Calculated properties

1. CuAu-ordered GaAlAs2 (space group P-4m2, no. 115), +2% uniaxial strain along [001]: HSE06@PBE computed band-gap energy 1.78 eV
2. Hf2Ti3CN4 (space group C2/m, no. 12), +3% biaxial strain in the (100) plane: PBE computed band-gap energy 0.00 eV
3. Al2O3 (space group Pbcn): vdW-DF-cx computed band-gap energy 5.60 eV; vs measured: Al2O3 (α, R-3c): band gap = 8.7 eV (single crystal)
4. TaNb3N4 (space group C2, no. 5), +0.75% shear strain between [100] and [001]: rVV10 (remark: doubtful: the k-points may have missed a band edge, or a crossing of bands) computed band-gap energy 0.43 eV